DFT results

[HSE06] h-boron nitride (P6₃/mmc), carbon atom occupying a boron lattice site paired with a silicon atom occupying a boron lattice site, at the measured lattice, charge +1, spin 1/2, about C1 symmetry, nucleus: B with 3 N at 1.43 to 1.46 Å, 2.64 Å from the atom with the most spin (remark: in a test radical the isotropic part was over 25% off the all-electron value): isotropic ¹¹B hyperfine coupling a = -1.77 MHz, axial ¹¹B hyperfine coupling b (A∥ = a + 2b) = -0.67 MHz